Simulation summary

[HSE06] ordered Cd0.4Hg0.4Zn0.2Se (Cm), +0.75% biaxial strain in the (001) plane: theoretical energy gap = 0.84 eV
[WC] MnRuAuAl (F-43m): theoretical energy gap = 0.00 eV
[HISS+SOC] Sc3RhZn2 (P4/mmm): theoretical energy gap = 0.00 eV
[CAM-B3LYP] Cs2KInI4 (P2/m): theoretical energy gap = 6.23 eV